Simulation summary

1. bare Ru(0001), reaction CoCp(CO)2 → C7H4CoO2* + H* (by C-H scission; CoCp(CO)2 = dicarbonyl(cyclopentadienyl)cobalt) at a full inhibitor layer of bis(dimethylamino)dimethylsilane (bound by SiMe2(NMe2)2 → SiC6H17N2* + ½ H2; 1.9 per nm²), 1.57 nm² cell, gas at 10 Pa: transition-state theory on optB88-vdW//r2SCAN+rVV10 (remark: not checked against measurements; an unconfirmed saddle; the inhibitors move aside, over an unknown barrier; with estimated vibrations) log10 of the rate constant of the reaction from the adsorbed state in s⁻¹ (250 °C) -1.7
2. a-Si3N4 with 4.3 NH2/nm² and 4.3 NH/nm², reaction N-H* + HfCp(NMe2)3 → N-Hf(C5H5)(NMe2)2* + HNMe2 (HfCp(NMe2)3 = (cyclopentadienyl)tris(dimethylamido)hafnium) at a full inhibitor layer of butylamine (bound by BuNH2 → C4H11N*; 1.7 per nm²), less one molecule per cell,, 1.16 nm² cell, gas at 10 Pa: transition-state theory on optB88-vdW//r2SCAN+rVV10 (remark: not checked against measurements; its edge-sharing tetrahedra may be unusually reactive; one patch of a glass that a learned potential made; the slab has a lower form; with estimated vibrations) log10 of the rate constant of the reaction from the adsorbed state in s⁻¹ (250 °C) 0.9